First-principles data

crystal, symmetry, system, functional, remark, result, measured
Sn2InAu, P-3m1, -, PET-OMat-S (machine-learned potential), -, elastic constant C44 9.78 GPa; Poisson's ratio (Hill average) 0.394; longitudinal speed of sound in a polycrystal 2.205 km/s; transverse speed of sound in a polycrystal 0.923 km/s; elastic Debye temperature 101.8 K, -
Zr2HfN3, I4/mmm, ε_biax = +1% in the (100) plane, GGA-PBEsol, -, "energy relative to the unstrained cell 3.717 meV/atom; mean in-plane stress, positive in tension 5.191 GPa", -
Sn4PbTe5, I4/mmm, uniaxial [100] strain of +1%, GGA-PBE, doubtful: the gap is so narrow that the bands may be crossed or inverted, calculated band gap 0.12 eV, -
Mg2STe, P3m1, ε_biax = -2% in the (0001) plane, GGA-PBEsol, without LO-TO splitting, highest zone-center phonon frequency 370 cm-1, -
SnTiSe4, -, "two-dimensional structure, strained +2.4% along both in-plane axes", PET-OMat-S (machine-learned potential), -, "energy relative to the unstrained cell 9.300 meV/atom; mean in-plane stress, positive in tension 1.445 N/m", -
AlBNSb, Pmm2, at 1.5 GPa, LDA, -, calculated band gap 0.00 eV, -
LaAsIn2O6, P-3m1, -, MACE-MPA-0+D3(BJ) (machine-learned potential), -, elastic constant C44 51.05 GPa; Poisson's ratio (Hill average) 0.344; longitudinal speed of sound in a polycrystal 5.352 km/s; transverse speed of sound in a polycrystal 2.610 km/s; elastic Debye temperature 356.3 K, -
SbB7N8, Cm, "+1.5% [010] uniaxial strain, lateral dimensions fixed", GFN1-xTB (tight binding), -, "energy relative to the unstrained cell 5.052 meV/atom; uniaxial stress, positive in tension 9.672 GPa", -
MoS2, -, two-dimensional structure, GGA-PBEsol, -, mean distance to the nearest neighbour 2.390 Å; height between the outermost atoms 3.116 Å; lattice constant a 3.138 Å; mean distance from the Mo site to its 6 nearest neighbours 2.390 Å, -
Sn2Au3Co3, P-6m2, ε_biax = +1.5% in the (0001) plane, PET-OMat-S (machine-learned potential), -, volume 16.6 Å³/atom, -
β-brass (CuZn), Pm-3m, -, PET-OMAD-S (machine-learned potential), -, bulk modulus 123 GPa, "bulk modulus = 116.1 GPa (298 K, adiabatic, from single-crystal elastic constants, ultrasonic)"
PbAl2ZnO6, P-6m2, using the ZnSc2PbO6 cell parameters, WC, -, density of states within about 0.2 eV of the Fermi level 0.231 states/eV per atom, -
Al7NiPt2Ru4, P4mm, -, LDA (VWN), -, density of states within about 0.4 eV of the Fermi level 0.447 states/eV per atom, -
MoWSe4, P-6m2, -, LDA, -, mean electron effective mass 0.47 m_e, -
HgMg2SeTe2, I-4m2, ε_biax = +2.4% in the (001) plane, GGA-PBE, -, lowest optical phonon at the zone centre (negative if imaginary) 21.19 cm⁻¹, -
PbS, -, two-dimensional structure, rev-vdW-DF2, -, electron affinity 2.82 eV, -
wurtzite MgO, P63mc, -, SevenNet-0 (machine-learned potential), -, shear modulus (Hill average) 43.48 GPa; Young's modulus (Hill average) 115.1 GPa; elastic constant C11 179.0 GPa; elastic constant C12 90.52 GPa; elastic constant C13 81.97 GPa; elastic constant C33 129.1 GPa, "MgO (periclase (rocksalt), Fm-3m): shear modulus = 130.2 GPa (298 K, adiabatic); MgO (rock-salt, Fm-3m): Young's modulus = 300 GPa"
GeSiO4, I-4, -, r²SCAN, -, calculated smallest direct gap 5.150 eV, -
OsFeSr2O6, Fm-3m, ε_biax = -1.5% in the (111) plane, GGA-PBE, -, spin polarisation near the Fermi level 31.92 %; largest spin moment on one atom 3.604 μB, -
Ga3PAsSb, P3m1, -, GGA-PBEsol, without LO-TO splitting, highest zone-center phonon frequency 348 cm-1, -
CdZnS2, P3m1, on the lattice of CdZnSe2, HSE06, -, calculated smallest direct gap 1.891 eV, -
Na3In, I4/mmm, at 6 GPa, GGA-PBE, -, density of states within about 0.2 eV of the Fermi level 0.459 states/eV per atom; mean Fermi velocity 6.412 10⁵ m/s, -
AlNiTi, Amm2, uniaxial [010] strain of +2%, LDA, -, longest distance from Ni to its first shell of neighbours 2.847 Å; mean transverse strain -0.427 %, -
α-CaF2, -, ε_biax = -1% in the (001) plane, GGA-PBE, -, "energy relative to the unstrained cell 1.973 meV/atom; mean in-plane stress, positive in tension -1.786 GPa", -
TiHfPb2O6, P4/mmm, -, LDA, -, calculated smallest direct gap 1.615 eV, -
GaP, R-3m, "(10-10) biaxial strain, ε_∥ = -2.4%, ε_⊥ = 0", LDA, -, "hole mass (harmonic mean over directions) 0.230 m_e; energy relative to the unstrained cell 16.46 meV/atom; mean in-plane stress, positive in tension -5.756 GPa", unstrained GaP (F-43m): hole mass = 0.6 m_e (single value)
TiWHf2O8, Pm, "(001) biaxial strain, ε_∥ = -2.4%, ε_⊥ = 0", PW91, -, net magnetic moment 0.00 μB/atom, -
TiHf2S6, C2/m, "(001) biaxial strain, ε_∥ = +2%, ε_⊥ = 0", LAK, doubtful, mean electron effective mass 1.02 m_e, -
SnHfSe4, P4/mmm, pressurized to 2 GPa, r²SCAN, -, volume 24.0 Å³/atom, -
ZrHfO4, P-4m2, +1.5% [001]/[110] shear strain, GW (G0W0@PBE), -, calculated smallest direct gap 6.019 eV, -
CrMoO6, P4mm, -, SevenNet-0 (machine-learned potential), -, volume 14.9 Å³/atom, -
Li2SiO3, Cmc21, ε_biax = -2.4% in the (001) plane, GGA-PBEsol, -, calculated band gap 5.32 eV, -